First-principles data

- NbOBr<sub>2</sub> (P-1), gap: HSE06, wavelength: 589, thickness: 500: r2SCAN with independent particles and HSE06's gap, where absorption reaches 1 per μm (remark: by direct transitions alone, 0.32 eV above the indirect gap) threshold energy hν for an absorption coefficient of 1 per micron 2.01 eV
- YRhH<sub>4</sub> (Cmcm): r²SCAN mass density 5.96 g/cm³, energy above the lowest-energy combination of other phases 5 meV/atom, E<sub>coh</sub> per atom 3.74 eV per atom, D(E<sub>F</sub>) 0.22 per eV per atom
- ZrVO<sub>3</sub>(PO<sub>4</sub>) (P-3): PBEsol average volume per atom 18 Å³ per atom
- BaCaCuGa (Amm2): r²SCAN flat-surface solar absorptance 41 %, localized surface plasmon resonance quality factor −ε<sub>1</sub>/ε<sub>2</sub> at 555 nm 0.35, optical reflectivity at a wavelength of 555 nm 50 %, visible light transmission (VLT) at 10 nm film thickness 43 %, absolute reflectance anisotropy between polarizations at 555 nm 10 points, ratio of the two largest principal plasma energies (smaller/larger) 0.79